* transition state of the gas-phase reaction Hf(MeCp)2(CH3)2 + SiH(NH2)3 → HfH(MeCp)(CH3)2 + Si(NH2)3(cyclo[C(CH3)CHCHCHCH]), singlet path; second reactant: a molecular model of a hydride on nitride; surface modeled: silicon nitride: ωB97X-D3(BJ) (remark: another of the model's groups binds in the highest saddle, which may lie too low) Hf-C distance (breaking bond) 2.77 Å, Hf-C Mayer bond order (breaking bond) 0.44, Si-H distance (breaking bond) 1.59 Å, Si-H Mayer bond order (breaking bond) 0.57, Hf-H distance (forming bond) 2.12 Å, Hf-H Mayer bond order (forming bond) 0.36